First-principles data

Pr4N3 in R-3m, (01-15) surface by DFT (PBEsol) => γ_surf 0.97 J/m^2